bare, unpassivated (0001) surface of the α polymorph of Al$_{2}$O$_{3}$, surface Al atom (bonded to 3 O, and to As of the adsorbate; 0.2 Å above the adsorbate-free surface's top heavy atom) beside intact adsorbed AsH3, adsorbate coverage of 0.73 per nm²; PBEsol ΔSCF on r2SCAN+rVV10 geometries (remark: its lab check passed, but had no case like this; its calibration, in a metal, may not carry over); Al 2p3/2 BE (vs. E$_{vac}$ of the adsorbate-free surface, one-point calibration to experiment) 78.40 eV
bare (110) face of NiAl, surface Al atom (bonded to 6 Ni and 4 Al, and to Co of the adsorbate; level with the adsorbate-free surface's top heavy atom) beside intact adsorbed Co(CO)3(NO), adsorbate coverage of 1.08 per nm²; PBEsol ΔSCF on r2SCAN+rVV10 geometries (remark: its lab check passed, but had no case like this; its calibration, in a metal, may not carry over); Al 2p3/2 core-level binding energy (CLBE, Fermi-level reference, aligned to one measured peak) 72.46 eV
bare (10$\bar{1}$0) face of AlN, surface Al atom (bonded to 3 N, and to F of the adsorbate; level with the adsorbate-free surface's top heavy atom; Al-N 1.81 to 1.90 Å, Al-adsorbate F 1.82 Å; one of 2 alike) beside intact adsorbed WF6, adsorbate coverage of 1.08 per nm²; r2SCAN ΔSCF on r2SCAN+rVV10 geometries (remark: its lab check passed, but had no case like this; partly dissociated, with a bond stretched by over 18%; its calibration, in a metal, may not carry over; at best metastable, as a reacted form is lower); Al 2p3/2 BE (vs. E$_{vac}$ of the adsorbate-free surface, one-point calibration to experiment) 78.40 eV
bare (110) face of RuAl, surface Al atom (bonded to 6 Ru and 3 Al, and to 2 C of the adsorbate; 0.1 Å below the adsorbate-free surface's top heavy atom) beside intact adsorbed (benzene)(1,3-cyclohexadiene)ruthenium, adsorbate coverage of 1.00 per nm²; r2SCAN ΔSCF on r2SCAN+rVV10 geometries (remark: its lab check passed, but had no case like this; partly dissociated, with a bond stretched by over 18%; its calibration, in a metal, may not carry over; at best metastable, as a reacted form is lower); Al 2p3/2 core-level binding energy (CLBE, Fermi-level reference, aligned to one measured peak) 72.14 eV